| Compound | Space group | System | Method | Result |
|---|---|---|---|---|
| La2ScZrNi4 | Pmm2 | - | r2SCAN meta-GGA | shear modulus 25 GPa; Young's modulus 65 GPa |
| Cs2La2ThTi2O10 | #139 | - | r2SCAN meta-GGA | density 6.22 g/cm³; energy above competing phases 52 meV/atom; cohesive energy 6.46 eV/atom |
| barium hexafluoroplumbate(IV) | #148 | silver interstitial defect | r2SCAN meta-GGA | binding energy of one added Ag atom -1.26 eV; volume that one added Ag atom takes up 125.9 Å³; change of the cell's net moment with one Ag atom added 1 μB |
| LuAM (LuAM) | - | - | a search for hops corrected in HSE06 (with a learned potential, which alone relaxed some or all structures) | migration barrier for interstitial Cu along the easiest path, by HSE06 0.3 eV |
| RbMnZnAs2 | Cccm | - | r2SCAN meta-GGA | shear modulus 19 GPa; Young's modulus 47 GPa |
| BeGaAlO4 | #62 | - | r2SCAN meta-GGA | energy of formation -2.8 eV/atom |
| Ta2VN3 | #189 | - | r2SCAN meta-GGA | energy of formation -1.3 eV/atom |
| Fr2Sr2Ta3O10 | #139 | - | r²SCAN+rVV10 | net moment 0.0 μB/atom |
| Li4Mg3Zn9In4S20 | P1 | - | HSE06 hybrid DFT | computed least direct gap 3.10 eV; computed band gap with spin-orbit coupling 3.08 eV |
| Pt3GaGe5 | Imm2 | - | r2SCAN meta-GGA | density 10.48 g/cm³; energy above competing phases 29 meV/atom; cohesive energy 4.72 eV/atom; states at Fermi level 0.26 per eV per atom |
| (101)-oriented AgCo2O4 surface | #10 | - | r2SCAN meta-GGA | surface energy 0.8 J/m2 |
| Ba2PdHfO6 | #225 | - | r²SCAN+rVV10 | bulk modulus 174 GPa |